ferroelectric orthorhombic O2Zr, substitutional silicon on the zirconium site (SiZr) by r²SCAN -> minimum Si–O interatomic distance in charge state 0 1.74 angstrom, Si dopant offset from the lattice site at q = 0 0.27 angstrom, minimum Si–O interatomic distance in charge state -1 1.69 angstrom, Si dopant offset from the lattice site at q = -1 0.59 angstrom, minimum Si–O interatomic distance in charge state -2 1.75 angstrom, Si dopant offset from the lattice site at q = -2 0.51 angstrom
WO3 [P21/c], interstitial Si by DD-RSH-CAM -> minimum Si–O interatomic distance in charge state +4 1.65 angstrom
wurtzite BeO [P63mc, hexagonal], substitutional silicon on the beryllium site (SiBe) by DD-RSH-CAM -> minimum Si–O interatomic distance in charge state -4 1.80 angstrom, Si dopant offset from the lattice site at q = -4 0.49 angstrom
beta-Ga2O3 [C2/m], Si on Ga's site, on the 4i site with 4 O neighbours at a mean 1.85 Å by HSE06 -> minimum Si–O interatomic distance in charge state +1 1.64 angstrom, Si dopant offset from the lattice site at q = +1 0.02 angstrom
bixbyite In2O3, substitutional silicon on the oxygen site (SiO) by r²SCAN -> minimum Si–O interatomic distance in charge state +6 1.63 angstrom, Si dopant offset from the lattice site at q = +6 1.96 angstrom, minimum Si–O interatomic distance in charge state +4 1.62 angstrom, Si dopant offset from the lattice site at q = +4 2.66 angstrom
hexagonal La2O3 [P-3m1], Si on O's site, on the 2d site with 4 La + 3 O neighbours at a mean 2.60 Å by HSE06 -> minimum Si–O interatomic distance in charge state +6 1.62 angstrom, Si dopant offset from the lattice site at q = +6 0.80 angstrom, minimum Si–O interatomic distance in charge state +4 1.70 angstrom, Si dopant offset from the lattice site at q = +4 0.78 angstrom, minimum Si–O interatomic distance in charge state 0 1.79 angstrom, Si dopant offset from the lattice site at q = 0 1.22 angstrom
ceria (CeO2), substitutional silicon on the cerium site (SiCe) by DD-RSH-CAM -> minimum Si–O interatomic distance in charge state +4 1.63 angstrom, Si dopant offset from the lattice site at q = +4 0.55 angstrom, minimum Si–O interatomic distance in charge state +3 1.65 angstrom, Si dopant offset from the lattice site at q = +3 0.90 angstrom, minimum Si–O interatomic distance in charge state 0 1.63 angstrom, Si dopant offset from the lattice site at q = 0 1.01 angstrom
bixbyite O3Sc2, silicon interstitial (Si_i) by DD-RSH-CAM -> minimum Si–O interatomic distance in charge state +4 1.60 angstrom, minimum Si–O interatomic distance in charge state +2 1.68 angstrom, minimum Si–O interatomic distance in charge state 0 1.67 angstrom, minimum Si–O interatomic distance in charge state -2 1.69 angstrom
monoclinic HfO2 [P21/c], interstitial Si by DD-RSH-CAM -> minimum Si–O interatomic distance in charge state +4 1.68 angstrom, minimum Si–O interatomic distance in charge state +2 1.65 angstrom, minimum Si–O interatomic distance in charge state 0 1.77 angstrom
rhombohedral FOY, substitutional silicon on the yttrium site (SiY) by r²SCAN -> minimum Si–O interatomic distance in charge state +1 1.65 angstrom, Si dopant offset from the lattice site at q = +1 0.82 angstrom, minimum Si–O interatomic distance in charge state -1 1.76 angstrom, Si dopant offset from the lattice site at q = -1 0.46 angstrom
Cu2O [Pn-3m], interstitial Si by HSE06 -> minimum Si–O interatomic distance in charge state +2 1.65 angstrom, minimum Si–O interatomic distance in charge state +1 1.67 angstrom, minimum Si–O interatomic distance in charge state 0 1.63 angstrom, minimum Si–O interatomic distance in charge state -1 1.67 angstrom
orthorhombic hafnium zirconium oxide (HfZrO4) [Cmmm, orthorhombic], substitutional silicon on the hafnium site (SiHf) by HSE06 (remark: this charge state isn't settled) -> minimum Si–O interatomic distance in charge state +4 1.60 angstrom, Si dopant offset from the lattice site at q = +4 0.78 angstrom, minimum Si–O interatomic distance in charge state +3 1.62 angstrom, Si dopant offset from the lattice site at q = +3 0.68 angstrom, minimum Si–O interatomic distance in charge state 0 1.86 angstrom, Si dopant offset from the lattice site at q = 0 0.00 angstrom